transition-state theory on r²SCAN+rVV10 predicts that the reaction ZnEt2 → ZnEt* + Et* (ZnEt2 = diethylzinc) on a-Al2O3 (7.2 OH/nm²) (lateral cell area 1.11 nm², under 10 Pa of gas) (remark: this method missed its lab check on sticking probabilities; a higher saddle may lie on the way; a lower path may exist; one patch of a glass that a learned potential made; other bonds change too; the product can fall back, so it assumes a further step that takes 1 s; the product is barely a minimum; the slab has a lower form; with estimated vibrations) has a log₁₀ of the net reaction rate per surface site (s⁻¹) at 150 °C, side reactions ignored of -15.3, a log₁₀ of the net reaction rate per surface site (s⁻¹) at 250 °C, side reactions ignored of -15.1, a log₁₀ of the net reaction rate per surface site (s⁻¹) at 350 °C, side reactions ignored of -14.9 and a log₁₀ of the net reaction rate per surface site (s⁻¹) at 450 °C, side reactions ignored of -14.8.
optB88-vdW//r²SCAN+rVV10 predicts that the reaction IMe → C5H7N2* + H* (by C-H scission; IMe = 1,3-dimethylimidazol-2-ylidene) on clean Ru(0001) surface (1.01 nm² surface unit cell) (remark: r2SCAN+rVV10 missed its lab check on barriers) has an E_a from the adsorbed state of 0.62 eV and an E_TS relative to the separated reactants of -1.97 eV.
HSE06 hybrid DFT predicts that Ba2Pd (space group #62) (geometry optimized at the r²SCAN level, axis convention b < a < c) has an areal ballistic conductance for transport normal to the (111) plane of 0.224 ×10¹⁵ S/m².
B2GP-PLYP-D3(BJ)//ωB97X-D3(BJ) gives the gas-phase dissociative ionization e⁻ + AuMe3(PMe3) → AuMe3⁺ + PMe3 + 2 e⁻ (remark: not checked against measurements) a thermochemical onset at 0 K of 10.02 eV.